Simulation summary

Ge(111), each top Ge atom capped by one H, after adsorption of 4.8 HCl nm⁻² (1.25 nm^2 surface supercell) was studied in r2SCAN+rVV10 (remark: a rebuilt layer, which a real surface needn't reach; from a provisional projection), where its mean ICOHP of the intact Ge–Ge back bonds before modification, for surface Ge bonded to 1 H of the added atoms equals -5.26 eV and its ICOHP_avg,after of retained Ge–Ge back bonds for surface Ge coordinated by 1 added H equals -5.32 eV.